Simulation summary

Formula, System, Theory, Remark, Result
the reaction CH3C(CH)OH* → CH2C(CH)OH* + H* on Rh(111), -, RPBE//rev-vdW-DF2, -, transition-state energy relative to the adsorbed reactant 0.62 eV
CH3N(ads) → CH3(ads) + N(ads) on hexagonal MoSi2(10-11) (Si termination), -, rev-vdW-DF2, this method missed its lab check, transition-state energy relative to the adsorbed reactant 2.17 eV
reaction Al(N(CH3)2)(iPr-amd)* → Al(N(CH3)2)* + iPr-amd* on Al-terminated θ-CuAl2(001), "iPr-amd: N,N'-diisopropylacetamidinate", optB88-vdW//rev-vdW-DF2, "the same calculation in rev-vdW-DF2 missed its lab check; the surface itself rearranges; only an estimate, as no saddle converged", transition-state energy relative to the adsorbed reactant 1.16 eV
reaction Si(CH3)(OC(CF3)(CHC(CF3)(O)))* → hfac* + SiCH3* on Ir(111), hfac: hexafluoroacetylacetonate, optB88-vdW//rev-vdW-DF2, the same calculation in rev-vdW-DF2 missed its lab check, transition-state energy relative to the adsorbed reactant 0.60 eV
splitting of chemisorbed AlHBr into adsorbed AlH and a bromine adatom on Al-terminated Al3Ti(110), -, r²SCAN+rVV10//rev-vdW-DF2, the same calculation in rev-vdW-DF2 missed its lab check, transition-state energy relative to the adsorbed reactant 0.29 eV
conversion of the ring species cyclo[CH2CH2CH2CH2CH]* to cyclo[CH2CH2CH2CHCH]* with release of H* onto Al/Sc-terminated Al3Sc(111), -, optB88-vdW//rev-vdW-DF2, the same calculation in rev-vdW-DF2 missed its lab check, transition-state energy relative to the adsorbed reactant 0.64 eV
reaction MoO2(acac)2* → MoO(acac)2* + O* on Mo(110) precovered with 9.1 H per nm², "1.75 nm² cell, acac: acetylacetonate", rev-vdW-DF2, "this method missed its lab check on clean surfaces' barriers; the barrier may be too high, as the path starts above the reactants' lowest state; only an estimate, as no saddle converged", transition-state energy relative to the adsorbed reactant 0.65 eV; apparent activation energy relative to the gas-phase reactant -4.95 eV
the reaction SiN(CH3)2* → N(CH3)2* + Si* on Si-terminated PtSi(011) (axes b < a < c), -, optB88-vdW//rev-vdW-DF2, the same calculation in rev-vdW-DF2 missed its lab check, transition-state energy relative to the adsorbed reactant 0.19 eV
reaction CHCHCHCHCHC* → CHCHCHC* + C2H2* on Al-terminated γ-TiAl(110), -, RPBE//rev-vdW-DF2, -, transition-state energy relative to the adsorbed reactant 0.86 eV
splitting of chemisorbed HCO into adsorbed CH and an oxygen adatom on Si-terminated CoSi2(111), -, r²SCAN+rVV10//rev-vdW-DF2, the same calculation in rev-vdW-DF2 missed its lab check, transition-state energy relative to the adsorbed reactant 1.09 eV
dissociation of adsorbed CH3CH2OH into adsorbed CH3CHOH and H on Ru(0001) with 1.3 preadsorbed ethylbenzene molecules per nm², "1.59 nm² cell, PhEt: ethylbenzene", optB88-vdW//rev-vdW-DF2, the same calculation in rev-vdW-DF2 missed its lab check on clean surfaces' barriers, transition-state energy relative to the adsorbed reactant 0.92 eV; reverse activation barrier from the separately adsorbed products 0.95 eV
reaction Ti(CH3)Cp2* → Ti(CH3)(Cp)* + (Cp)* on Si-terminated C54-TiSi2(111), -, rev-vdW-DF2, this method missed its lab check; a much lower path may exist; DFT didn't follow the whole path, transition-state energy relative to the adsorbed reactant 1.42 eV
"Ta(CH3O)3* → Ta(CH3O)2* + CH3O* on TaN(10-11) (ε phase, N-term.)", -, r²SCAN+rVV10//rev-vdW-DF2, the same calculation in rev-vdW-DF2 missed its lab check, transition-state energy relative to the adsorbed reactant 0.52 eV
dissociation of adsorbed HCHO into adsorbed HCO and H on Mo/N-terminated β-Mo2N(001), -, r²SCAN+rVV10//rev-vdW-DF2, the same calculation in rev-vdW-DF2 missed its lab check, transition-state energy relative to the adsorbed reactant 0.42 eV; apparent activation energy relative to the gas-phase reactant -2.12 eV
the reaction cyclo[CH2CH2CHCHCH]* → CpH* + H* on Ru/Si-terminated CsCl-type RuSi(110), -, rev-vdW-DF2, this method missed its lab check, transition-state energy relative to the adsorbed reactant 0.71 eV
the reaction AlCl2F* → AlClF* + Cl* on Al/Ni-terminated NiAl(110), -, optB88-vdW//rev-vdW-DF2, the same calculation in rev-vdW-DF2 missed its lab check, transition-state energy relative to the adsorbed reactant 0.38 eV; apparent activation energy relative to the gas-phase reactant -1.45 eV